First-principles data

formula & symmetry & theory & remark & Nb$_2$In–Hf$_2$In mixing energy (Cmcm endmembers as reference) [meV per atom] \\
\hline
Hf5Nb3In4 & Cm & HSEsol & doubtful: the cell and its end members may not have kept one structure & 17.09 \\